Calculated properties

- amorphous InGaZnO₄ quenched at 3 K/ps, O atom (bonded to 2 In, 1 Ga and 1 Zn; 2.83 Å from the defect) at an O vacancy holding one H (charge +1; as H on metal; the missing O was bonded to 1 In and 2 Ga; nearest metals Ga at 1.5 Å, Ga at 2.0 Å, In at 2.5 Å, In at 3.2 Å and Ga at 3.6 Å): HSE06 on r2SCAN geometries (remark: such values missed their lab check; a learned potential made the glass; includes a lasting rearrangement of the glass; the sign means little, as η is near 1) quadrupole coupling C_Q of ¹⁷O 2.41 MHz